Computed values

LaAuZnAs₂ in P3m1, trigonal, In at the Zn position, 1 in every 9 substituted
functional: BEEF-vdW
remark: doubtful: it includes the strain energy of another functional's geometry
ΔE_sub: 0.56 eV

Sr2Au3Ga6 in P-62m
functional: MACE-MPA-0 (machine-learned potential)
mean atomic volume: 22.1 Å^3/atom

TiMnCu₄Ga₂ in P4/mmm, tetragonal, W at the Ti position, 1 in every 4 substituted
functional: BEEF-vdW
remark: doubtful: it includes the strain energy of another functional's geometry
ΔE_sub: 2.27 eV

Ga7AlP4As4 in P3m1
functional: GGA-PBEsol
ΔH_f: -0.36 eV atom⁻¹

Ti₄SnC₂P in P-6m2, hexagonal, Sc at the Ti position (site 2 of 2), 1 in every 16 substituted
functional: HSE
electronic DOS in a window of about ±0.4 eV centered on the Fermi energy: 0.284 states/eV per atom

Cu2CrS4, Fe substituting for Cu in a sheet, 1 in 8
functional: GGA-PBEsol
conduction band minimum below the vacuum level: 5.16 eV

PtPd8 in I4/mmm, neutral O interstitial, 27-atom cell, Pd-rich
functional: MACE-MPA-0 (machine-learned potential)
formation energy: 1.18 eV

FrCsMn2Br6 in P-6m2
functional: GGA-PBEsol
remark: not the ground state; doubtful
orientationally averaged effective hole mass (harmonic average): 1.110 m_0

TiMnTe4 in P-3m1, Sn substituting for Ti, 1 in 4
functional: HSE
remark: doubtful
total magnetic moment per cell: 13.4 Bohr magnetons

Ti4RhPd in P4/mmm, (110) surface, 8.6 Å film
functional: BEEF-vdW
remark: doubtful: it includes the strain energy of another functional's geometry
surface formation energy: 2.08 J m⁻²

CoAl3 in P63/mmc, (0001) surface, 3.7 Å film
functional: rVV10
calculated electronic band gap: 0.00 eV

Co₄Pd₃Pt in Cm, monoclinic
functional: GGA-PBEsol
mean atomic volume: 12.8 Å^3/atom

MnS₂ in P6₃mc, hexagonal, 2D sheet, thickness of 2 layers
functional: LDA
magnetic moment per atom: 0.88 μB/atom

Zr₂O in P4₂/mnm, tetragonal, (001) surface plane, 9.8 Å thick film
functional: vdW-DF3-opt2
remark: doubtful: it includes the strain energy of another functional's geometry
surface formation energy: 1.99 J m⁻²

MgRuCoSi in F-43m, cubic
functional: GGA-PBEsol
minimum optical phonon frequency ω_min at the Γ point (imaginary modes negative): 212.4 cm^-1

β-Ga2Se3 in Cc, Sc substituting for Ga (site 2 of 2), 1 in 20
functional: MS0
remark: doubtful: it includes the strain energy of another functional's geometry
ΔE_sub: -2.08 eV

V₂Pt₉Ag in P4/mmm, tetragonal, neutral Ag-on-Pt antisite defect (site 3 of 4), 24-atom supercell, referenced to the pure elements
functional: mBEEF
remark: doubtful: it includes the strain energy of another functional's geometry
formation energy: 1.19 eV

HfNb₂Ga₂ in P4/mbm, tetragonal, (100) surface plane, 17.5 Å thick film
functional: HSE
electronic DOS in a window of about ±0.2 eV centered on the Fermi energy: 0.621 states/eV per atom

MgCN₂ in R-3m, rhombohedral, Mo at the Mg position, 1 in every 13 substituted
functional: PBEsol+SOC
total magnetic moment per cell: 1.997 Bohr magnetons
max. atomic spin moment m_s: 1.650 Bohr magnetons
largest absolute orbital contribution to an atom's magnetic moment: 0.204 Bohr magnetons

CoNi₂Ga in P4/mmm, tetragonal
functional: SCAN+rVV10
electronic DOS in a window of about ±0.4 eV centered on the Fermi energy: 0.550 states/eV per atom
spin polarization around the Fermi energy: -44.03 %
max. atomic spin moment m_s: 1.724 Bohr magnetons

cubic Hf3N4 in I-43d, Rh substituting for Hf, 1 in 12
functional: r2SCAN+rVV10
ΔE_sub: 7.14 eV

tetragonal SrHfO₃ in I4/mcm, tetragonal, vanadium at the Sr position, 1 in every 8 substituted
functional: GGA-PBEsol
total magnetic moment per cell: 3 Bohr magnetons
max. atomic spin moment m_s: 2.308 Bohr magnetons

Ir2SnPb7 in Cm
functional: PET-MAD-S 1.6 (machine-learned potential)
ΔH_f: 0.00 eV atom⁻¹

CoNiSi in Pnma, orthorhombic, (001) surface plane, 3.5 Å thick film
functional: HISS
remark: doubtful
WF: 4.03 eV